DFT results

Crystal, Case, Theory, Remark, Result
decomposition of surface-bound CH3OH to surface-bound CH3O and H on Mo(321) with 9.0 coadsorbed CO per nm², slab area 1.11 × 10⁻¹⁴ cm² per cell, harmonic transition-state theory on rev-vdW-DF2, "this method missed its lab check on clean surfaces' barriers; the layer has a lower arrangement that the search missed; the layer rearranges into a higher form than its reference, and a lower one may exist; the search may have missed a lower arrangement of the layer", "log10(k1/s⁻¹), forward step, T = 200 °C 6.9; log10(k1/s⁻¹), forward step, T = 300 °C 8.1; log10(k1/s⁻¹), forward step, T = 400 °C 8.9"
reaction Rh(acac)3* + H* → Rh(acac)2* + Hacac* on Rh(211) precovered with 10.1 H per nm², "1.78 nm² cell, Hacac: acetylacetone (enol), acac: acetylacetonate", harmonic transition-state theory on optB88-vdW//rev-vdW-DF2, "the same calculation in rev-vdW-DF2 missed its lab check on clean surfaces' barriers; the barrier may be too low, as DFT didn't follow the whole path; a lower path may have been missed; only an estimate, as no saddle converged; may be too fast, as any rise to the separated fragments isn't counted", "log10(kf/s⁻¹) at 200 °C, per site at unit coverages -7.9; log10(kf/s⁻¹) at 300 °C, per site at unit coverages -4.2; log10(kf/s⁻¹) at 400 °C, per site at unit coverages -1.6"
the reaction SiHCl3* → SiCl3* + H* on Si-terminated IrSi(011) (axes b < a < c) precovered with 7.6 Si per nm², 1.57 nm² cell, harmonic transition-state theory on r2SCAN+rVV10//rev-vdW-DF2, "the same calculation in rev-vdW-DF2 missed its lab check on clean surfaces' barriers; may be too fast, as any rise to the separated fragments isn't counted", "log10(k1/s⁻¹), forward step, T = 200 °C 10.0; log10(k1/s⁻¹), forward step, T = 300 °C 10.3; log10(k1/s⁻¹), forward step, T = 400 °C 10.6; log10 of the fraction of gas-phase collisions with the surface that lead to reaction at 300 °C -1.8"
H2O(ads) → OH(ads) + H(ads) on Ir(111) at a Cl precoverage of 7.8 nm⁻², slab area 1.03 × 10⁻¹⁴ cm² per cell, harmonic transition-state theory on optB88-vdW//rev-vdW-DF2, "the same calculation in rev-vdW-DF2 missed its lab check on clean surfaces' barriers; the layer rearranges into a higher form than its reference, and a lower one may exist; the search may have missed a lower arrangement of the layer", "log10(k1/s⁻¹), forward step, T = 200 °C -1.7; log10(k1/s⁻¹), forward step, T = 300 °C 0.9; log10(k1/s⁻¹), forward step, T = 400 °C 2.7; base-10 logarithm of the per-site reverse rate constant in s⁻¹ at 300 °C and unit coverages 9.5; log10(sr) at 300 °C, with sr the reactive sticking coefficient without blocking by the layer -8.8"
the reaction CoCp(CO)2* → Co(cyclo[CCHCHCHCH])(CO)2* + H* on Si-terminated CoSi2(111) precovered with 3.4 (Cp) per nm², 1.49 nm² cell, harmonic transition-state theory on RPBE//rev-vdW-DF2, "the barrier may be far too high, as the path may not begin at the reactant's lowest pose; the surface itself rearranges; the layer rearranges into a higher form than its reference, and a lower one may exist; the search may have missed a lower arrangement of the layer; may be too fast, as any rise to the separated fragments isn't counted; the reactant is unbound in this method, so this means little", "log10(k1/s⁻¹), forward step, T = 200 °C -25.5; log10(k1/s⁻¹), forward step, T = 300 °C -19.4; log10(k1/s⁻¹), forward step, T = 400 °C -15.1"
W(C2H5)Cl4* + H* → WCl4* + C2H6* step on the (110) surface of W, -, harmonic transition-state theory on r2SCAN+rVV10//rev-vdW-DF2, "the same calculation in rev-vdW-DF2 missed its lab check on barriers; only an estimate, as no saddle converged", "log10(kf/s⁻¹) at 200 °C, per site at unit coverages -3.5; log10(kf/s⁻¹) at 300 °C, per site at unit coverages -0.6; log10(kf/s⁻¹) at 400 °C, per site at unit coverages 1.5; base-10 logarithm of the per-site reverse rate constant in s⁻¹ at 300 °C and unit coverages 0.2"
RuCl2(CO)3* + O* → RuCl2(CO)2* + CO2* over Ru(0001) at an O precoverage of 10.1 per nm², slab area 1.59 × 10⁻¹⁴ cm² per cell, harmonic transition-state theory on rev-vdW-DF2, "this method missed its lab check on clean surfaces' barriers; the barrier may be too high, as the path starts above the reactants' lowest state; the barrier may be too low, as DFT didn't follow the whole path; a lower path may have been missed; DFT didn't follow the whole path; may be too fast, as any rise to the separated fragments isn't counted", "log10(kf/s⁻¹) at 200 °C, per site at unit coverages -8.4; log10(kf/s⁻¹) at 300 °C, per site at unit coverages -4.6; log10(kf/s⁻¹) at 400 °C, per site at unit coverages -1.9"
reaction Ta((CH3)3CN)(N(CH3)2)3(NH2)* → Ta((CH3)3CN)(N(CH3)2)3* + NH2* on N-terminated ε-TaN(10-11), -, harmonic transition-state theory on r2SCAN+rVV10//rev-vdW-DF2, the same calculation in rev-vdW-DF2 missed its lab check on barriers, "log10(k1/s⁻¹), forward step, T = 200 °C 9.5; log10(k1/s⁻¹), forward step, T = 300 °C 9.9; log10(k1/s⁻¹), forward step, T = 400 °C 10.2; base-10 logarithm of the per-site reverse rate constant in s⁻¹ at 300 °C and unit coverages 0.6"